Ga2Al4AsPSb4 in P3m1 was studied in GGA-PBE, where its crystallographic density D_x equals 4.253 g/cm3, its average nearest-neighbour interatomic distance equals 2.561 Å, its unit cell dimension a equals 4.259 Å, its c equals 20.89 Å, its avg. distance from P to its 4 NNs equals 2.505 Å and its avg. distance from As to its 4 NNs equals 2.549 Å.